Formula, Symmetry, Method, Remark, Result
AgMnO4, P21/c, HSE06+SOC, -, "undoped conductivity over relaxation time (best conducting, 900 K) 0.0037 ×10¹⁸ per Ω m s; undoped conductivity over relaxation time (second, 900 K) 0.0016 ×10¹⁸ per Ω m s; undoped conductivity over relaxation time (third, 900 K) 0.00063 ×10¹⁸ per Ω m s"
K2PtTe2, No. 71, r²SCAN+SOC, "The undoped crystal's own electrons and holes change the coefficient by 10 μV/K or more up to 10¹⁹ per cm³ at 900 K, and the second set's often at heavier doping and lower temperature too. Those values, of which some even have their sign reversed, hang on the gap, and on giving electrons and holes the same relaxation time. r2SCAN usually makes a gap too narrow. HSE06 gives these bands a gap of 1.39 eV", "undoped conductivity over relaxation time (a, 600 K) 0.0029 ×10¹⁸ per Ω m s; undoped conductivity over relaxation time (a, 900 K) 0.13 ×10¹⁸ per Ω m s; undoped conductivity over relaxation time (b, 600 K) 0.0021 ×10¹⁸ per Ω m s; undoped conductivity over relaxation time (b, 900 K) 0.090 ×10¹⁸ per Ω m s; undoped conductivity over relaxation time (c, 600 K) 8e-05 ×10¹⁸ per Ω m s; undoped conductivity over relaxation time (c, 900 K) 0.0025 ×10¹⁸ per Ω m s"
Ba4Hf3S10, I4/mmm, HSE06+SOC, -, undoped conductivity over relaxation time (900 K) 0.0021 ×10¹⁸ per Ω m s
AuPS4, No. 2, HSE06+SOC, -, "undoped conductivity over relaxation time (best conducting, 900 K) 7.8e-05 ×10¹⁸ per Ω m s; undoped conductivity over relaxation time (second, 900 K) 4.4e-05 ×10¹⁸ per Ω m s; undoped conductivity over relaxation time (third, 900 K) 1.9e-05 ×10¹⁸ per Ω m s"
AgIn3Se5, No. 1, r²SCAN+SOC, "The undoped crystal's own electrons and holes change the coefficient by 10 μV/K or more up to 10¹⁸ per cm³ at 900 K, and the second set's often at heavier doping and lower temperature too. Those values hang on the gap, and on giving electrons and holes the same relaxation time. r2SCAN usually makes a gap too narrow. HSE06 gives these bands a gap of 1.28 eV", "undoped conductivity over relaxation time (best conducting, 600 K) 0.0011 ×10¹⁸ per Ω m s; undoped conductivity over relaxation time (best conducting, 900 K) 0.033 ×10¹⁸ per Ω m s; undoped conductivity over relaxation time (second, 600 K) 0.00096 ×10¹⁸ per Ω m s; undoped conductivity over relaxation time (second, 900 K) 0.031 ×10¹⁸ per Ω m s; undoped conductivity over relaxation time (third, 600 K) 0.00078 ×10¹⁸ per Ω m s; undoped conductivity over relaxation time (third, 900 K) 0.026 ×10¹⁸ per Ω m s"
BaMgBiF, No. 129, HSE06+SOC, -, undoped conductivity over relaxation time (600 K) 0.00075 ×10¹⁸ per Ω m s; undoped conductivity over relaxation time (900 K) 0.023 ×10¹⁸ per Ω m s
Tl2PbZrS4, No. 15, HSE06+SOC, -, "undoped conductivity over relaxation time (best conducting, 600 K) 3.1e-05 ×10¹⁸ per Ω m s; undoped conductivity over relaxation time (best conducting, 900 K) 0.0027 ×10¹⁸ per Ω m s; undoped conductivity over relaxation time (second, 600 K) 2.1e-05 ×10¹⁸ per Ω m s; undoped conductivity over relaxation time (second, 900 K) 0.0018 ×10¹⁸ per Ω m s; undoped conductivity over relaxation time (third, 600 K) 1.9e-05 ×10¹⁸ per Ω m s; undoped conductivity over relaxation time (third, 900 K) 0.0017 ×10¹⁸ per Ω m s"
Zn4TeSe2S, I-42m, r²SCAN+SOC, -, "undoped conductivity over relaxation time (a, 900 K) 7.2e-05 ×10¹⁸ per Ω m s; undoped conductivity over relaxation time (c, 900 K) 7.4e-05 ×10¹⁸ per Ω m s"
Cu2BeSnTe4, No. 82, r²SCAN+SOC, "The undoped crystal's own electrons and holes change the coefficient by 10 μV/K or more up to 10¹⁸ per cm³ at 300 K, up to 10¹⁹ at 600 K and up to 10²⁰ at 900 K, and the second set's often at heavier doping and lower temperature too. Those values, of which some even have their sign reversed, hang on the gap, and on giving electrons and holes the same relaxation time. r2SCAN usually makes a gap too narrow. HSE06 gives these bands a gap of 0.57 eV", "undoped conductivity over relaxation time (a, 300 K) 0.15 ×10¹⁸ per Ω m s; undoped conductivity over relaxation time (a, 600 K) 1.3 ×10¹⁸ per Ω m s; undoped conductivity over relaxation time (a, 900 K) 3.6 ×10¹⁸ per Ω m s; undoped conductivity over relaxation time (c, 300 K) 0.13 ×10¹⁸ per Ω m s; undoped conductivity over relaxation time (c, 600 K) 1.2 ×10¹⁸ per Ω m s; undoped conductivity over relaxation time (c, 900 K) 3.2 ×10¹⁸ per Ω m s"
BiCuOTe, P4/nmm, HSE06+SOC, -, undoped conductivity over relaxation time (300 K) 0.049 ×10¹⁸ per Ω m s; undoped conductivity over relaxation time (600 K) 1.4 ×10¹⁸ per Ω m s; undoped conductivity over relaxation time (900 K) 5.6 ×10¹⁸ per Ω m s
Mg2ScNbN4, No. 10, HSE06+SOC, -, undoped conductivity over relaxation time (600 K) 0.00013 ×10¹⁸ per Ω m s; undoped conductivity over relaxation time (900 K) 0.0089 ×10¹⁸ per Ω m s
AgScS2, No. 164, r²SCAN+SOC, "The undoped crystal's own electrons and holes change the coefficient by 10 μV/K or more up to 10¹⁸ per cm³ at 900 K, and the second set's often at heavier doping and lower temperature too. Those values hang on the gap, and on giving electrons and holes the same relaxation time. r2SCAN usually makes a gap too narrow. HSE06 gives these bands a gap of 1.91 eV", "undoped conductivity over relaxation time (a, 600 K) 5.2e-05 ×10¹⁸ per Ω m s; undoped conductivity over relaxation time (a, 900 K) 0.0070 ×10¹⁸ per Ω m s; undoped conductivity over relaxation time (c, 600 K) 4.8e-05 ×10¹⁸ per Ω m s; undoped conductivity over relaxation time (c, 900 K) 0.0068 ×10¹⁸ per Ω m s"
ScAlCO, No. 186, r²SCAN+SOC, -, "undoped conductivity over relaxation time (a, 900 K) 0.0022 ×10¹⁸ per Ω m s; undoped conductivity over relaxation time (c, 900 K) 0.00028 ×10¹⁸ per Ω m s"
PbS, No. 62, HSE06+SOC, -, undoped conductivity over relaxation time (600 K) 1.9e-05 ×10¹⁸ per Ω m s; undoped conductivity over relaxation time (900 K) 0.0030 ×10¹⁸ per Ω m s
AgCuTiTe3, No. 12, r²SCAN+SOC, "The undoped crystal's own electrons and holes change the coefficient by 10 μV/K or more up to 10¹⁹ per cm³ at 300 K, up to 10²⁰ at 600 K and up to 10²⁰ at 900 K, and the second set's often at heavier doping and lower temperature too. Those values hang on the gap, and on giving electrons and holes the same relaxation time. r2SCAN usually makes a gap too narrow. HSE06 gives these bands a gap of 0.46 eV", "undoped conductivity over relaxation time (third, 300 K) 0.27 ×10¹⁸ per Ω m s; undoped conductivity over relaxation time (third, 600 K) 1.8 ×10¹⁸ per Ω m s; undoped conductivity over relaxation time (third, 900 K) 3.8 ×10¹⁸ per Ω m s"
Sr3Zn2P4, No. 12, r²SCAN+SOC, "The undoped crystal's own electrons and holes change the coefficient by 10 μV/K or more up to 10²⁰ per cm³ at 300 K, up to 10²⁰ at 600 K and up to 10²⁰ at 900 K, and the second set's often at heavier doping and lower temperature too. Those values, of which some even have their sign reversed, hang on the overlap, and on giving electrons and holes the same relaxation time. r2SCAN can close a real gap. HSE06 gives these bands a gap of 0.26 eV", "undoped conductivity over relaxation time (third, 300 K) 0.69 ×10¹⁸ per Ω m s; undoped conductivity over relaxation time (third, 600 K) 0.71 ×10¹⁸ per Ω m s; undoped conductivity over relaxation time (third, 900 K) 0.72 ×10¹⁸ per Ω m s"
monoclinic NaSbS2, -, HSE06+SOC, -, undoped conductivity over relaxation time (900 K) 0.00063 ×10¹⁸ per Ω m s
tetragonal Cu2S, -, r²SCAN+SOC, "The undoped crystal's own electrons and holes change the coefficient by 10 μV/K or more up to 10¹⁹ per cm³ at 900 K, and the second set's often at heavier doping and lower temperature too. Those values, of which some even have their sign reversed, hang on the gap, and on giving electrons and holes the same relaxation time. r2SCAN usually makes a gap too narrow. HSE06 gives these bands a gap of 1.73 eV", undoped conductivity over relaxation time (600 K) 0.0019 ×10¹⁸ per Ω m s; undoped conductivity over relaxation time (900 K) 0.059 ×10¹⁸ per Ω m s
Ag2SnTeSe2, No. 36, HSE06+SOC, -, undoped conductivity over relaxation time (600 K) 0.0069 ×10¹⁸ per Ω m s; undoped conductivity over relaxation time (900 K) 0.095 ×10¹⁸ per Ω m s
Sr3Ga2P4, No. 58, r²SCAN+SOC, "The undoped crystal's own electrons and holes change the coefficient by 10 μV/K or more up to 10¹⁹ per cm³ at 900 K, and the second set's often at heavier doping and lower temperature too. Those values hang on the gap, and on giving electrons and holes the same relaxation time. r2SCAN usually makes a gap too narrow. HSE06 gives these bands a gap of 1.20 eV", undoped conductivity over relaxation time (600 K) 0.0037 ×10¹⁸ per Ω m s; undoped conductivity over relaxation time (900 K) 0.084 ×10¹⁸ per Ω m s
BaHgS2, No. 26, r²SCAN+SOC, -, undoped conductivity over relaxation time (900 K) 0.00090 ×10¹⁸ per Ω m s
InTiF5, Immm, r²SCAN+U+SOC, -, "undoped conductivity over relaxation time (a, 900 K) 0.0010 ×10¹⁸ per Ω m s; undoped conductivity over relaxation time (b, 900 K) 9.3e-05 ×10¹⁸ per Ω m s; undoped conductivity over relaxation time (c, 900 K) 0.00033 ×10¹⁸ per Ω m s"
MgIn2SnAs4, No. 121, r²SCAN+SOC, "The undoped crystal's own electrons and holes change the coefficient by 10 μV/K or more up to 10¹⁸ per cm³ at 600 K and up to 10¹⁹ at 900 K, and the second set's often at heavier doping and lower temperature too. Those values hang on the gap, and on giving electrons and holes the same relaxation time. r2SCAN usually makes a gap too narrow. HSE06 gives these bands a gap of 0.85 eV", "undoped conductivity over relaxation time (a, 300 K) 2e-05 ×10¹⁸ per Ω m s; undoped conductivity over relaxation time (a, 600 K) 0.014 ×10¹⁸ per Ω m s; undoped conductivity over relaxation time (a, 900 K) 0.16 ×10¹⁸ per Ω m s; undoped conductivity over relaxation time (c, 300 K) 1.9e-05 ×10¹⁸ per Ω m s; undoped conductivity over relaxation time (c, 600 K) 0.014 ×10¹⁸ per Ω m s; undoped conductivity over relaxation time (c, 900 K) 0.15 ×10¹⁸ per Ω m s"
AgBiO3, No. 148, r²SCAN+SOC, "The undoped crystal's own electrons and holes change the coefficient by 10 μV/K or more up to 10²¹ per cm³ at 300 K, up to 10²¹ at 600 K and up to 10²¹ at 900 K, and the second set's often at heavier doping and lower temperature too. Those values, of which some even have their sign reversed, hang on the overlap, and on giving electrons and holes the same relaxation time. r2SCAN can close a real gap. HSE06 gives these bands no gap", undoped conductivity over relaxation time (300 K) 12 ×10¹⁸ per Ω m s; undoped conductivity over relaxation time (600 K) 20 ×10¹⁸ per Ω m s; undoped conductivity over relaxation time (900 K) 28 ×10¹⁸ per Ω m s